First-principles data

According to OFR2, VTa$_2$NbC$_3$ in R3m has a calculated band gap E$_g$ of 0.00 eV.
At the DFT-PBEsol level, PtNiTa in C2/m shows a calculated band gap E$_g$ of 0.00 eV.